formula; symmetry; system; theory; remark; E_f [eV atom⁻¹]; experiment
trigonal Cr2TiW2N5; P3m1, trigonal; P3m1 order with 5% unlike pairs; r²SCAN; doubtful: it includes the strain energy of another functional's geometry; -0.68; -
tetragonal Sc5AgAu4; P4/mmm, tetragonal; -; SCAN+rVV10; -; -0.94; -
orthorhombic HNiO2; Pmn21, orthorhombic; -; HSE06; doubtful: it includes the strain energy of another functional's geometry; -0.91; HNiO2 (phase not stated): formation enthalpy -391.2 kJ/mol (298 K)
trigonal Hf2TiV2Se10; P-3m1, trigonal; -; HSE06; doubtful: it includes the strain energy of another functional's geometry; -1.17; -
rhombohedral Ca4HgPb2; R-3m, rhombohedral; -; PBEsol; -; -0.60; -
cubic YMgAl4; F-43m, cubic; -; MACE-MPA-0 (machine-learned potential); -; -0.25; -
MoCo7; Pmmm; -; SevenNet-0 (machine-learned potential); -; 0.00; -
orthorhombic Nb4Ni3Rh; Pmmm, orthorhombic; -; PET-OMat-S (machine-learned potential); -; -0.20; -
tetragonal HfNi2Al5; I4/mmm, tetragonal; -; BLYP; -; -0.55; -
orthorhombic Cr2Pd2AgAu3; Fmmm, orthorhombic; -; r²SCAN+rVV10; -; -0.11; -
rhombohedral C6H18B3Cl6N3Ge3; R3c, rhombohedral; -; SevenNet-0+D3(BJ) (machine-learned potential); -; -0.57; -
tetragonal Hg2PbSiP4; I-4, tetragonal; -; PET-OMAD-S+D3(BJ) (machine-learned potential); -; 0.11; -